First-principles data

Cs4WO5 (I4) by HSE06 hybrid DFT → calculated band gap 4.22 eV